Computed values

Crystal  System  Method  Remark  Result
TiBr₄/AlI₃/H₂ thermal ALD process for TiAl on Al-terminated γ-TiAl(110)  doses: 10 Pa for 2 s then 100 Pa for 10 s then 100 Pa for 10 s, with 5 s purges  a mean-field microkinetic model on RPBE//rev-vdW-DF2 (worse than guessing on published processes)  this model missed its lab check; saturation is unsure, as dense layers rebuild the surface; etching; that may be false, as this functional puts deposition too far uphill; the amount may depend on the film's assumed reach  net GPC (Al, 200 °C) -4.5 atoms/nm²; net GPC (Ti, 200 °C) -4.5 atoms/nm²; net GPC (Al, 300 °C) -7.5 atoms/nm²; net GPC (Ti, 300 °C) -7.5 atoms/nm²; net GPC (Al, 400 °C) -7.5 atoms/nm²; net GPC (Ti, 400 °C) -7.5 atoms/nm²
thermal ALD of RuAl on Al-terminated RuAl(100) from Ru(chd)(CO)3, then Al(CH3CH(CH2)CH3)3  doses: 10 Pa for 2 s then 100 Pa for 10 s, with 5 s purges, chd: 1,3-cyclohexadiene  a mean-field microkinetic model on optB88-vdW//rev-vdW-DF2 (worse than guessing on published processes)  this model missed its lab check; growth from the precursor alone may be false; the model has no sink for the precursor's carbon, so any that stays limits growth; unlimited, CVD-like growth from an endless supply of gas, off the film's composition, with solid Al2O3 favoured; the co-reactant alone keeps depositing its own metal  net GPC (Al, 400 °C) 740000 atoms/nm²; net GPC (Ru, 400 °C) 0.20 atoms/nm²